Crystal & Space group & Case & Method & Remark & Calculated VBM–CBM gap [eV] \\
\hline
F$_{7}$Mn$_{2}$W & C2, No. 5 & - & r2SCAN+U & - & 3.02 \\
ZrTiFe4 & F-43m & - & DFT (r2SCAN) & - & 0.00 \\
Ag3ScZrTe5 & R3m & - & r2SCAN+rVV10 & - & 0.00 \\
NbO$_{4}$Zr & P$\bar{1}$, No. 2 & - & DFT (r2SCAN) & - & 0.00 \\
BaF$_{11}$Mn$_{3}$Ru & P6$_{3}$, No. 173 & - & hybrid DFT (HSE06) & - & 2.67 \\
Cl$_{3}$LiSTi & P$\bar{3}$, No. 147 & - & hybrid DFT (HSE06) & - & 1.08 \\
ErZrSbO5 & P2_1/c & - & DFT (r2SCAN) & 4f levels left out & 3.23 \\
ClF$_{27}$Ge$_{4}$O$_{3}$Sc$_{4}$ & P1, No. 1 & - & r2SCAN+rVV10 & - & 1.59 \\
Lu2RuO5 & C2/c & - & DFT (r2SCAN) & - & 0.96 \\
MgSe$_{3}$Zr & P2$_{1}$/m, No. 11 & - & r2SCAN+rVV10 & - & 0.65 \\
As$_{3}$B$_{13}$ & P1, No. 1 & - & hybrid DFT (HSE06) & - & 2.21 \\
AgSnTe$_{2}$ & Pmmn, No. 59 & - & hybrid DFT (HSE06) & - & 0.00 \\
K2Mo2O7 & C2/c & start: r²SCAN & GW (G0W0@r2SCAN) & - & 7.23 \\
Sc2SbTe5 & P2/m & - & r2SCAN+rVV10 & - & 0.21 \\
SrZnTe2 & I4/mcm & - & DFT (r2SCAN) & - & 1.58 \\
Cu$_{2}$MnTe$_{5}$W & C2, No. 5 & - & hybrid DFT (HSE06) & - & 0.00 \\
Cu3ScO3 & Pccm & - & DFT (r2SCAN) & - & 0.86 \\
TaPt2B & P21/m & - & DFT (r2SCAN) & - & 0.00 \\
Co6NiPt & P-6m2 & - & DFT (r2SCAN) & - & 0.00 \\
Cd$_{4}$F$_{4}$H$_{6}$MgO$_{8}$Pb & Pm, No. 6 & - & GW (G0W0@HSE06) & - & 3.41 \\
HfN$_{3}$NiY & Pnma, No. 62 & - & DFT (r2SCAN) & - & 0.17 \\
InNb$_{2}$Sn & Pm, No. 6 & - & DFT (r2SCAN) & - & 0.00 \\
ReSi$_{3}$ & Fddd, No. 70 & no spin & DFT (r2SCAN) & - & 0.00 \\
Be2Al6O11 & P21 & - & hybrid DFT (HSE06) & - & 7.30 \\